DFT results

ωB97X-D3(BJ) run on protolytic elimination of CH₄ from WH(CH₃)₅ + H₂ to form WH₂(CH₃)₄ in the gas phase finished: ΔS_rxn at 298 K and 1 bar = 30.7 J/(mol K), change in zero-point energy on reaction = 14.4 kJ mol⁻¹
DFT-HSE06 run on quartz (SiO₂) [P3₂21, trigonal], S-Al pair (S_O–Al_Si), charge 0, spin 1/2, about C1 symmetry, nucleus: Si with 3 O at 1.59 to 1.60 Å and 1 S at 2.12 Å, 2.12 Å from the atom with the most spin (remark: the isotropic part lacks core polarization) finished: ²⁹Si principal hyperfine coupling constant (smallest in magnitude) = 24.6 MHz, middle principal silicon-29 HFC value by magnitude = 25.1 MHz, ²⁹Si principal hyperfine coupling constant of largest magnitude = 26.4 MHz